transition-state theory on RPBE//r²SCAN+rVV10 predicts that the reaction SiHCl3(g) → SiHCl2* + Cl* (dissociative adsorption) at the two atoms of one dimer (bare Si and bare Si) on otherwise H-passivated Si(001)-2×1 surface (2.36 nm² cell) (remark: r2SCAN+rVV10 missed its lab check on barriers) has a log10 of the reaction rate per free site in s⁻¹ from the gas at 1 Torr and 400 °C of -2.6, a log10 of the reaction rate per free site in s⁻¹ from the gas at 1 Torr and 600 °C of -1.7, a log10 of the reaction rate per free site in s⁻¹ from the gas at 1 Torr and 800 °C of -1.1 and a log10 of the reaction rate per free site in s⁻¹ from the gas at 1 Torr and 1000 °C of -0.6.
transition-state theory on ωB97M-V//r²SCAN+rVV10 gives the etch step (*O)3Si(OH) + HF(g) → (*O)3SiF + H2O(g) (HF replacing OH) on a-SiO₂ with 4.1 OH/nm² (at a site where one Si atom starts bonded to O at 1.60, O at 1.63, O at 1.64, O at 1.64 Å, 1.45 nm² cell) (remark: r2SCAN+rVV10 missed its lab check on barriers; one patch of a glass that a learned potential made; one site of one small amorphous model; the surface is metastable, as it has a lower form) a log10 of the reaction rate per free site (s⁻¹) from the gas at 1 Torr and 25 °C of -10.9, a log10 of the reaction rate per free site (s⁻¹) from the gas at 1 Torr and 250 °C of -5.2, a log10 of the reaction rate per free site (s⁻¹) from the gas at 1 Torr and 600 °C of -2.1, a log10 of the first-order rate constant in s⁻¹ for reaction of the adsorbed reactant at 25 °C of -8.2, a log10 of the first-order rate constant in s⁻¹ for reaction of the adsorbed reactant at 250 °C of 0.6 and a log10 of the first-order rate constant in s⁻¹ for reaction of the adsorbed reactant at 600 °C of 5.3.